RPBE ΔSCF on r²SCAN+rVV10 geometries run on adsorbate-free cubic-phase TaN(100) with structural distortion, O atom (in C5H7O; bonded to C, and to Ta of the surface) of reacted acetylacetone (enol) (split into C5H7O (on Ta) and OH (on Ta)), coverage 0.65 per nm² (remark: its lab check passed, but had no case like this; the thin slab distorts; the surface is metastable, as it has a lower form; the slab is probably too thin, so it may be 0.4 eV off; other products may be lower) finished: O 1s binding energy (referenced to the Fermi level, calibrated to one measured line) = 531.48 eV
hybrid DFT (HSE06) run on interstitial H in amorphous In-Ga-O with an In/Ga atomic ratio of 1/2, 180-atom sample no. 6, Fermi level at the conduction band minimum, against ½H2 (remark: a learned potential made the glass; the activation energy is too high, to judge by measurements) finished: formation plus migration energy for long-range diffusion, from the lowest-energy site, charge state +1 = 0.51 eV